DFT results

crystal, space group, theory, bulk modulus B0 [GPa]
C8GeSi7, No. 216, PET-OMAD-S (machine-learned potential), 208
AlNO2Zn2, No. 36, SevenNet-l3i5 (machine-learned potential), 141
Au2BaMg, No. 166, HSE03, 43
Ag2Ba2La2S5Se, No. 8, DFT-PBEsol, 53
ScTaO4 (scandium tantalate), No. 30, DFT-PBEsol, 181
HgK2SnTe4, No. 121, PET-OMAD-S (machine-learned potential), 19
AsBaPd, No. 187, DFT-PBEsol, 68
Ga2Gd3Ir6Y, No. 160, SevenNet-l3i5 (machine-learned potential), 166
NaO4RbSe, No. 82, SevenNet-0 (machine-learned potential), 22
CaCu4Zn2, No. 139, MACE-MPA-0 (machine-learned potential), 78
Ca3SeTe2, No. 71, SevenNet-l3i5 (machine-learned potential), 38
AgFe2IO6, No. 146, SevenNet-0 (machine-learned potential), 73
B2VW2, No. 127, PET-OMAD-S (machine-learned potential), 296
GaInSe3, No. 9, DFT-PBEsol, 29
BOTi4, No. 10, DFT-HSE06, 158
Mg4S5Zn, No. 119, SevenNet-0 (machine-learned potential), 56